{"compound": "AlNi", "space_group": "Pm-3m", "system": "random substitution of aluminum by sulfur, 12% of Al sites, equivalent to 6.1 per 100 total lattice sites, no thermal vibrations, isotropic average", "method": "r²SCAN + Kubo-Greenwood on PBEsol geometries", "remark": "many defects may have changed form on relaxing; not fully relaxed", "residual electrical resistivity [μΩ-cm]": 55.0, "ratio of residual resistivity ρ0 to defect content [μΩ cm per % of sites]": 9.0}
{"compound": "W", "space_group": "Pm-3n", "system": "A15-type structure, fully relaxed shear deformation in the (011)[100] system", "method": "r²SCAN", "τ_true(γ = 21%) [GPa]": 20.1, "τ_true(γ = 24.5%) [GPa]": 21.5, "τ_true(γ = 25.8%) [GPa]": 21.6, "τ_true(γ = 28%) [GPa]": 21.3, "τ_true(γ = 31.5%) [GPa]": 20.6}
{"compound": "Y,F-codoped monoclinic Hf0.5Zr0.5O2 (P21/c) with Y on 12.5% of cation sites and F on 6.25% of anion sites", "system": "relaxed lattice parameters and positions (zero stress), one Hf14Zr14Y4O60F4 SQS, no configurational averaging", "method": "r²SCAN+rVV10", "remark": "not checked against measurements", "total energy relative to the ferroelectric orthorhombic phase (Pca21) [meV per formula unit]": -29.2}
{"compound": "m-HfO2", "system": "complex of Sc incorporated on the Hf sublattice and Si incorporated on the Hf sublattice, charge -2, spin 1/2, about C1 symmetry, nucleus: O with 1 Si at 1.68 Å and 2 Hf at 2.11 to 2.19 Å, 1.68 Å from the atom with the most spin", "method": "r²SCAN on HSE06 geometries", "¹⁷O quadrupole coupling constant [MHz]": -3.10, "Voronoi spin population of the atom [electrons]": 0.051}
{"compound": "GaAs", "system": "complex of B incorporated on the Ga sublattice and O incorporated on the As sublattice, charge 0, spin 1/2, about C3v symmetry, nucleus: As with 4 Ga at 2.45 to 2.46 Å, 5.85 Å from the atom with the most spin, mean of 3 alike", "method": "DD-PBE0 on HSE06 geometries", "remark": "this charge is never the stable one", "arsenic-75 quadrupolar coupling constant CQ [MHz]": 4.52, "Voronoi spin population of the atom [electrons]": 0.021}
{"compound": "Si(111):OH (one OH bound to each first-layer Si)", "system": "etch step (*Si)3Si(OH) + HCl(g) → (*Si)2SiCl(OH) + *SiH (HCl breaking the Si-Si back bond), in-plane cell area of 1.15 nm²", "method": "r²SCAN+rVV10", "remark": "the saddle covers only a later part of the step", "ΔE_ZPE, adsorbed reactant to TS [eV]": -0.09, "ZPE correction to the transition-state energy relative to the separated reactants [eV]": -0.06}
{"compound": "ordered Hf0.5Zr0.5O2", "space_group": "Pc", "system": "complex of Al incorporated on the Zr sublattice and La incorporated on the Hf sublattice, polar orthorhombic phase, Hf and Zr in alternate (001) planes, charge -2, atom: Al with 5 O at 1.81 to 2.01 Å, part of the defect", "method": "HSE06 ΔSCF on r²SCAN geometries", "remark": "such values missed their lab check, which had only other elements", "Al 2p core-level shift with respect to Al_Hf in the -1 charge state [eV]": -0.23}
{"compound": "hydroxylated β-Ga2O3(010) surface (5.8 terminal OH nm⁻², 5.8 bridging OH nm⁻²)", "system": "reaction O-Sn(iPr)(NMe2)2* + H2O → O-Sn(iPr)(NMe2)(OH)* + HNMe2 (co-reactant's ligand exchange; following O-H* + Sn(iPr)(NMe2)3 → O-Sn(iPr)(NMe2)2* + HNMe2; the grafted Sn is bonded to one O and two OH of the surface), surface supercell of 1.37 nm²", "method": "r²SCAN+rVV10", "remark": "the reference surface relaxed to a lower form", "change in activation energy on including ZPE, with the adsorbed state as the initial state [eV]": -0.12, "zero-point energy correction to the transition-state energy relative to the separated reactants [eV]": 0.02, "zero-point correction to E_ads before reaction [eV]": 0.14}